Computed values

Within WC, CsSnICl2 (P4/mmm, #123) (remark: doubtful: it includes the strain energy of another functional's geometry) is found to have a mixing enthalpy with respect to Pm-3m CsSnI3 and Pm-3m CsSnCl3 of 15.40 meV/atom.